Calculated properties

We ran r²SCAN on Cu3O4 [I41/a] and found that its mass per unit volume is 6.20 g/cm³, its energy relative to the most stable decomposition products is 56 meV/atom and its cohesive energy per atom is 3.90 eV atom⁻¹.

We ran r²SCAN on ZrSc<sub>4</sub>N<sub>2</sub> [P2<sub>1</sub>/m] and found that its mass per unit volume is 4.19 g/cm³, its energy relative to the most stable decomposition products is 26 meV/atom, its cohesive energy per atom is 5.72 eV atom⁻¹ and its DOS at the Fermi level is 0.53 per eV per atom.